Calculated properties

TaTi2 (Fd-3m) by rMS-RPBEl => volume 17.4 Å³/atom
BaNiPb3 (I4mm) by GGA-PBEsol => volume 27.3 Å³/atom